DFT results

Compound  Space group  Functional  Remark  Energy relative to the Pnnm phase [meV per atom]
CN  P6$_{3}$mc  HSE06  doubtful: it includes the strain energy of another functional's geometry  1935